First-principles data

Within HSE, a Ga dangling bond (backed by two As and one O) with Si in place of the Ga near the interface of Al2O3 on cation-terminated In0.5Ga0.5As(001) (0.4 Å into the In0.5Ga0.5As from interface 1, the upper cation-terminated (001) face of In0.5Ga0.5As against Al2O3) (remark: one site in one model; one charge is only metastable; this method missed its lab check) is found to have an ε(0/-1) − E_VBM, In0.5Ga0.5As of 2.50 eV.